Sr2TiPbO6 (P4/mmm, tetragonal) by PBE => bulk modulus K 133 GPa